First-principles data

double perovskite Ca₂FeSbO₆, neutral vacant calcium site, 40-atom host supercell by DFT-PBEsol (remark: not the ground state) => net spin magnetisation per cell 18 μB, maximum spin magnetic moment on a single atom 3.634 μB
C1 N4 Si2 in Pc, chromium-on-silicon substitution, 1 out of 8 by SCAN => net spin magnetisation per cell 2 μB, maximum spin magnetic moment on a single atom 1.838 μB